With BLYP, we obtain for S on the N site in cubic spinel germanium nitride (1 out of 16) (remark: doubtful: it includes the strain energy of another functional's geometry) a substitution energy E_sub of 2.1 eV.
Calculations on C substituting for N (site 4 of 4) in alpha-Si3N4 (P31c) (1 in 16) with PBEsol yield a substitution energy E_sub of 4.1 eV.
Calculations on Pb on the Al site in Ti2AlN MAX phase (1 out of 8) with MACE-MPA-0 (machine-learned potential) yield a substitution energy E_sub of 0.9 eV.
Calculations on Ga on the Si site in MnP-type nickel monosilicide (1 out of 16) with PET-OMat-S (machine-learned potential) yield a substitution energy E_sub of 0.2 eV.
Calculations on Ta on the Mo site (site 2 of 2) in Mo3 Se8 W1 (P-6m2) (1 out of 9) with SevenNet-0+D3(BJ) (machine-learned potential) yield a substitution energy E_sub of -0.3 eV.
With r²SCAN, we obtain for Cl on the O site (site 1 of 4) in aluminum tantalate (C2/m) (1 out of 24) (remark: doubtful: it includes the strain energy of another functional's geometry) a substitution energy E_sub of 6.0 eV.
Calculations on P on the Se site in potassium selenide (I4/mmm) (+1.5% biaxial strain in the (001) plane, 1/8 doping) with PBEsol yield a substitution energy E_sub of 3.3 eV.
With PET-OMat-S (machine-learned potential), we obtain for B substituting for C in TiNbC2 (R-3m) (1 in 14) a substitution energy E_sub of 0.4 eV.